First-principles data

| Compound | System | Functional | m_h* in the lightest direction (HSE06) [m0] | HSE06-calculated hole mass m_h along the highest-mass direction [m0] | m*_DOS,h (HSE06) [m0] | Assured hole density-of-states effective mass (HSE06) [m0] | Valence band complexity factor N_v*K* from HSE06 | Assured N_v*K* for holes (HSE06) |
|---|---|---|---|---|---|---|---|---|
| ilmenite-type CdSnO3 | carriers: holes | DFT-HSE06 | 2.13 | 6.37 | 16.41 | 11.03 | 8.9 | 5 |